the gas-phase ligand exchange Mo(CH2CHCH2)Cp(CO)2 + AlH(CH3)2 → MoHCp(CO)2 + Al(CH2CHCH2)(CH3)2
functional: PBE0-D3(BJ)//ωB97X-D3(BJ)
remark: not checked against measurements
transition-state enthalpy at 298 K (relative to the separated reactants, singlet path, step 1 of 2): 62.5 kJ/mol

the gas-phase addition Nb((CH3)3CN)(N(CH3)2)3 + BCl3 → Nb(BCl2NC(CH3)3)(N(CH3)2)3Cl
functional: ωB97M-V//ωB97X-D3(BJ)
remark: not checked against measurements
transition-state enthalpy at 298 K (relative to the separated reactants, singlet path, step 1 of 2): -8.5 kJ/mol